First-principles data

When an O atom (bonded to 2 In, 1 Ga and 1 Zn at 1.88 to 2.26 Å) in amorphous 2:3:1 indium-gallium-zinc oxide (undefected host, quenched structure no. 6) is calculated with r²SCAN (remark: such values missed their lab check; a learned potential made the glass), the ¹⁷O C_Q is -1.60 MHz and the quadrupolar asymmetry is 0.68.

We ran HSE06 on r²SCAN geometries on an O atom (bonded to 1 In and 3 Ga; 3.01 Å from the defect) at an O vacancy holding one H (charge -1; as H on metal; the missing O was bonded to 2 In and 1 Ga; nearest metals Ga at 1.6 Å, In at 2.4 Å, In at 2.5 Å, Ga at 3.2 Å and Ga at 3.4 Å) in amorphous In-Ga-O with In:Ga = 1:2 (remark: such values missed their lab check; a learned potential made the glass; metals trap two of the electrons, and in HSE06 such forms are almost never as stable as charge +1; includes a lasting rearrangement of the glass) and found that its ¹⁷O C_Q is 3.89 MHz.

When an O atom (bonded to 3 Ga; 3.05 Å from the defect) at interstitial H (charge -1; as H on metal; nearest metals Ga at 1.5 Å, Ga at 2.6 Å, Ga at 3.4 Å, Ga at 3.4 Å and Ga at 3.5 Å) in amorphous Ga2O3 (a-Ga2O3) is calculated with LAK on r²SCAN geometries (remark: such values missed their lab check; a learned potential made the glass; usually not the lowest form at this charge), the ¹⁷O C_Q is -4.82 MHz.

When an O atom (bonded to 1 Ga and 3 Zn at 1.82 to 2.19 Å) in amorphous Ga-Zn oxide (Ga:Zn = 1:2) (defect-free, quenched sample 4) is calculated with r²SCAN (remark: such values missed their lab check; a learned potential made the glass), the ¹⁷O C_Q is -2.51 MHz and the quadrupolar asymmetry is 0.62.

We ran LAK on r²SCAN geometries on an O atom (bonded to 3 In and 1 Ga; 3.29 Å from the defect) at an O vacancy holding two H (charge 0; as two H on metals; the missing O was bonded to 2 In, 1 Ga and 1 Zn; nearest metals In at 2.0 Å, In at 2.2 Å, Ga at 2.3 Å, Zn at 2.8 Å and Ga at 3.3 Å) in amorphous 3:1:2 indium-gallium-zinc oxide (remark: such values missed their lab check; a learned potential made the glass; includes a lasting rearrangement of the glass; the sign means little, as η is near 1) and found that its ¹⁷O C_Q is 3.46 MHz.

When an O atom (bonded to 4 Ga; 2.84 Å from the defect) at an O vacancy holding one H (charge -1; as H on metal; the missing O was bonded to 1 In and 2 Ga; nearest metals Ga at 1.4 Å, Ga at 1.6 Å, In at 2.4 Å, Ga at 2.9 Å and Ga at 3.4 Å) in amorphous In-Ga oxide (In:Ga = 1:5) is calculated with r²SCAN (remark: such values missed their lab check; a learned potential made the glass; metals trap two of the electrons, and in HSE06 such forms are almost never as stable as charge +1), the ¹⁷O C_Q is 2.03 MHz and the quadrupolar asymmetry is 0.71.

When an O atom (bonded to 1 In and 2 Zn at 1.98 to 2.07 Å) in amorphous In-Zn oxide (In:Zn = 1:2) (defect-free, quenched sample 4) is calculated with HSE06 on r²SCAN geometries (remark: such values missed their lab check; a learned potential made the glass), the ¹⁷O C_Q is 3.71 MHz.

We ran LAK on r²SCAN geometries on an O atom (bonded to 1 In and 3 Zn; 3.68 Å from the defect) at interstitial H (charge -1; as H on metal; nearest metals Zn at 1.6 Å, Zn at 1.7 Å, Ga at 2.5 Å, Zn at 2.5 Å and Ga at 3.0 Å) in amorphous 2:1:3 indium-gallium-zinc oxide (remark: such values missed their lab check; a learned potential made the glass; usually not the lowest form at this charge) and found that its ¹⁷O C_Q is 1.78 MHz.

When an O atom (bonded to 4 Zn; 3.79 Å from the defect) at interstitial H (charge -1; as a hydroxyl; nearest metals Zn at 2.3 Å, Zn at 2.5 Å, Zn at 2.8 Å, Zn at 3.0 Å and Zn at 3.4 Å) in amorphous Ga-Zn-O with Ga:Zn = 1:5 is calculated with HSE06 on r²SCAN geometries (remark: such values missed their lab check; a learned potential made the glass; metals trap two of the electrons, and in HSE06 such forms are almost never as stable as charge +1; includes a lasting rearrangement of the glass; the sign means little, as η is near 1), the ¹⁷O C_Q is 2.86 MHz.

When an O atom (bonded to 4 Zn; 3.55 Å from the defect) at an O vacancy with one H 2.7 Å away (charge -1; as H on metal; the missing O was bonded to 4 Zn; the metals nearest to the vacant site are Zn at 1.6 Å, Zn at 1.7 Å, Zn at 1.7 Å, Zn at 2.8 Å and Zn at 3.1 Å) in amorphous In-Zn-O with In:Zn = 1:5 is calculated with LAK on r²SCAN geometries (remark: such values missed their lab check; a learned potential made the glass; metals trap two of the electrons, and in HSE06 such forms are almost never as stable as charge +1), the ¹⁷O C_Q is 1.28 MHz.

When an O atom (bonded to 1 In, 1 Ga and 2 Zn; 2.58 Å from the defect) at interstitial H (charge -1; as H on metal; nearest metals Ga at 1.7 Å, Zn at 1.9 Å, Zn at 2.6 Å, Ga at 3.1 Å and Ga at 3.3 Å) in amorphous 1:4:1 indium-gallium-zinc oxide is calculated with r²SCAN (remark: such values missed their lab check; a learned potential made the glass; usually not the lowest form at this charge; the sign means little, as η is near 1), the ¹⁷O C_Q is -3.11 MHz and the quadrupolar asymmetry is 0.97.

When an O atom (neighbours Ga at 1.93 Å (which has 3 O), Zn at 1.96 Å (4 O), In at 2.13 Å (5 O), Zn at 2.25 Å (5 O); 3.06 Å from the defect) at an O vacancy (charge 0; the missing O was bonded to 2 Ga and 1 Zn; nearest metals Ga at 1.5 Å, Ga at 1.7 Å, Zn at 2.0 Å, Zn at 3.5 Å and Ga at 3.6 Å) in amorphous 1:1:2 indium-gallium-zinc oxide is calculated with HSE06 on r²SCAN geometries (remark: such values missed their lab check; a learned potential made the glass), the ¹⁷O C_Q is 2.85 MHz and the quadrupolar asymmetry is 0.30.

When an O atom (bonded to 2 In and 2 Zn; 2.67 Å from the defect) at an O vacancy (charge 0; the missing O was bonded to 3 In and 1 Zn; nearest metals In at 2.0 Å, Zn at 2.4 Å, In at 2.5 Å, In at 2.5 Å and In at 3.0 Å) in amorphous 1:3:6 indium-gallium-zinc oxide is calculated with HSE06 on r²SCAN geometries (remark: such values missed their lab check; a learned potential made the glass; it may ionize in a larger cell), the ¹⁷O C_Q is -1.97 MHz.

When an O atom (bonded to 3 Ga; 2.60 Å from the defect) at an O vacancy holding one H (charge +1; as H on metal; the missing O was bonded to 3 Ga; nearest metals Ga at 1.6 Å, Ga at 2.0 Å, Ga at 3.0 Å, Ga at 3.1 Å and Zn at 3.3 Å) in amorphous Ga-Zn-O with Ga:Zn = 5:1 is calculated with HSE06 on r²SCAN geometries (remark: such values missed their lab check; a learned potential made the glass; includes a lasting rearrangement of the glass), the ¹⁷O C_Q is 4.40 MHz.

When an O atom (bonded to 1 In and 2 Ga; 3.83 Å from the defect) at an O vacancy (charge +2; the missing O was bonded to 3 In; nearest metals In at 1.8 Å, In at 2.1 Å, In at 2.5 Å, In at 3.3 Å and Ga at 3.3 Å) in amorphous In-Ga-O with In:Ga = 2:1 is calculated with LAK on r²SCAN geometries (remark: such values missed their lab check; a learned potential made the glass; includes a lasting rearrangement of the glass), the ¹⁷O C_Q is 2.84 MHz.

We ran r²SCAN on an O atom (bonded to 1 Ga and 2 Zn at 1.79 to 2.01 Å) in amorphous Ga-Zn-O with Ga:Zn = 1:1 (undefected host, quenched structure no. 6) (remark: such values missed their lab check; a learned potential made the glass; the sign means little, as η is near 1) and found that its ¹⁷O C_Q is 4.65 MHz and its quadrupolar asymmetry is 0.92.

When an O atom (bonded to 1 In and 2 Ga; 3.37 Å from the defect) at an O vacancy (charge 0; the missing O was bonded to 2 In, 1 Ga and 1 Zn; nearest metals Zn at 1.5 Å, Ga at 1.7 Å, In at 2.2 Å, In at 2.7 Å and In at 3.2 Å) in amorphous 3:2:1 indium-gallium-zinc oxide is calculated with r²SCAN (remark: such values missed their lab check; a learned potential made the glass), the ¹⁷O C_Q is 5.93 MHz and the quadrupolar asymmetry is 0.63.

We ran HSE06 on r²SCAN geometries on an O atom (bonded to 2 In and 2 Ga; to 2 In and 1 Ga without the defect; 3.20 Å from the defect) at two interstitial H from a split H2 (charge 0; as one H on metal and a hydroxyl; the metals nearest to either H are In at 1.7 Å, Zn at 2.4 Å, Zn at 2.4 Å, In at 2.8 Å and Zn at 3.4 Å) in amorphous InGaZnO4 of low density (4.75 g/cm³) (remark: such values missed their lab check; a learned potential made the glass; the structure isn't a minimum in HSE06) and found that its ¹⁷O C_Q is 3.03 MHz.

When an O atom (bonded to 3 In and 1 Zn; 3.21 Å from the defect) at an O vacancy (charge +2; the missing O was bonded to 3 In; nearest metals In at 2.3 Å, In at 2.5 Å, In at 2.8 Å, In at 3.2 Å and In at 3.2 Å) in amorphous In-Zn-O with In:Zn = 5:1 is calculated with r²SCAN (remark: such values missed their lab check; a learned potential made the glass), the ¹⁷O C_Q is -3.08 MHz and the quadrupolar asymmetry is 0.27.

When an O atom (bonded to 2 In, 1 Ga and 1 Zn; 2.94 Å from the defect) at an O vacancy holding one H (charge -1; as H on metal; the missing O was bonded to 1 In, 1 Ga and 1 Zn; nearest metals Ga at 1.8 Å, Zn at 2.5 Å, In at 2.6 Å, Zn at 3.0 Å and In at 3.5 Å) in amorphous In-Ga-Zn oxide (In:Ga:Zn = 4:2:3) is calculated with HSE06 on r²SCAN geometries (remark: such values missed their lab check; a learned potential made the glass; it may ionize in a larger cell; metals trap two of the electrons, and in HSE06 such forms are almost never as stable as charge +1; the sign means little, as η is near 1), the ¹⁷O C_Q is 2.08 MHz.

We ran HSE06 on r²SCAN geometries on an O atom (bonded to 1 Ga and 3 Zn; 3.43 Å from the defect) at interstitial H (charge -1; as a hydroxyl; nearest metals Zn at 2.6 Å, In at 2.6 Å, Ga at 2.6 Å, Zn at 2.6 Å and Ga at 2.7 Å) in amorphous 5:1:3 indium-gallium-zinc oxide (remark: such values missed their lab check; a learned potential made the glass; it may ionize in a larger cell; metals trap two of the electrons, and in HSE06 such forms are almost never as stable as charge +1; includes a lasting rearrangement of the glass) and found that its ¹⁷O C_Q is 3.16 MHz.

When an O atom (neighbours Ga at 1.84 Å (which has 4 O), In at 2.15 Å (5 O), In at 2.16 Å (6 O); 3.11 Å from the defect) at an O vacancy with one H 2.1 Å away (charge -1; as H on metal; the missing O was bonded to 2 In and 1 Ga; the metals nearest to the vacant site are Ga at 1.5 Å, In at 1.7 Å, In at 2.3 Å, Ga at 3.8 Å and In at 3.9 Å) in amorphous 2:1:1 indium-gallium-zinc oxide is calculated with r²SCAN (remark: such values missed their lab check; a learned potential made the glass; metals trap two of the electrons, and in HSE06 such forms are almost never as stable as charge +1), the ¹⁷O C_Q is -4.01 MHz and the quadrupolar asymmetry is 0.77.

When an O atom (bonded to 1 In, 1 Ga and 1 Zn; 3.69 Å from the defect) at an O vacancy with one H 2.2 Å away (charge -1; as H on metal; the missing O was bonded to 2 In and 1 Zn; the metals nearest to the vacant site are Zn at 1.7 Å, In at 2.0 Å, In at 2.4 Å, Zn at 2.9 Å and Ga at 3.5 Å) in amorphous 2:1:2 indium-gallium-zinc oxide is calculated with LAK on r²SCAN geometries (remark: such values missed their lab check; a learned potential made the glass; metals trap two of the electrons, and in HSE06 such forms are almost never as stable as charge +1), the ¹⁷O C_Q is 4.50 MHz.

We ran r²SCAN on an O atom (bonded to 4 In; 3.56 Å from the defect) at an O vacancy (charge 0; the missing O was bonded to 3 In and 1 Ga; nearest metals In at 1.5 Å, In at 2.4 Å, Ga at 2.5 Å, In at 2.6 Å and In at 2.8 Å) in amorphous In-Ga oxide (In:Ga = 3:1) (remark: such values missed their lab check; a learned potential made the glass; it may ionize in a larger cell; includes a lasting rearrangement of the glass) and found that its ¹⁷O C_Q is 1.15 MHz and its quadrupolar asymmetry is 0.85.

When an O atom (neighbours In at 2.04 Å (which has 4 O), In at 2.07 Å (5 O), In at 2.13 Å (5 O); 2.83 Å from the defect) at an O vacancy (charge +2; the missing O was bonded to 3 In; nearest metals In at 2.3 Å, In at 2.4 Å, In at 3.3 Å, In at 3.4 Å and In at 4.0 Å) in amorphous In2O3 (a-In2O3) is calculated with r²SCAN (remark: such values missed their lab check; a learned potential made the glass; includes a lasting rearrangement of the glass), the ¹⁷O C_Q is 4.85 MHz and the quadrupolar asymmetry is 0.77.

When an O atom (bonded to 2 In and 1 Ga; 2.67 Å from the defect) at an O vacancy (charge +2; the missing O was bonded to 2 In and 1 Ga; nearest metals In at 2.2 Å, Ga at 2.8 Å, In at 3.0 Å, Zn at 3.2 Å and Ga at 3.3 Å) in amorphous 1:3:2 indium-gallium-zinc oxide is calculated with HSE06 on r²SCAN geometries (remark: such values missed their lab check; a learned potential made the glass; the sign means little, as η is near 1), the ¹⁷O C_Q is -2.71 MHz.

When an O atom (bonded to 3 In; 3.52 Å from the defect) at an O vacancy holding one H (charge -1; as H on metal; the missing O was bonded to 4 In; nearest metals In at 2.0 Å, In at 2.5 Å, In at 2.5 Å, Ga at 2.7 Å and In at 3.2 Å) in amorphous 10:1:1 indium-gallium-zinc oxide is calculated with HSE06 on r²SCAN geometries (remark: such values missed their lab check; a learned potential made the glass; it may ionize in a larger cell; metals trap two of the electrons, and in HSE06 such forms are almost never as stable as charge +1; includes a lasting rearrangement of the glass), the ¹⁷O C_Q is 5.48 MHz.

When an O atom (bonded to 3 Ga; 2.87 Å from the defect) at interstitial H (charge -1; as a hydroxyl; nearest metals Ga at 2.5 Å, In at 2.5 Å, In at 2.7 Å, In at 2.7 Å and In at 2.8 Å) in amorphous In-Ga-O with In:Ga = 1:1 is calculated with HSE06 on r²SCAN geometries (remark: such values missed their lab check; a learned potential made the glass; it may ionize in a larger cell; metals trap two of the electrons, and in HSE06 such forms are almost never as stable as charge +1; includes a lasting rearrangement of the glass), the ¹⁷O C_Q is 5.47 MHz.

We ran HSE06 on r²SCAN geometries on an O atom (bonded to 1 In and 3 Zn; 3.12 Å from the defect) at interstitial H (charge -1; as a hydroxyl; nearest metals Zn at 2.2 Å, Zn at 2.4 Å, In at 2.5 Å, Zn at 2.7 Å and In at 2.7 Å) in amorphous 5:1:6 indium-gallium-zinc oxide (remark: such values missed their lab check; a learned potential made the glass; it may ionize in a larger cell; metals trap two of the electrons, and in HSE06 such forms are almost never as stable as charge +1) and found that its ¹⁷O C_Q is 1.06 MHz.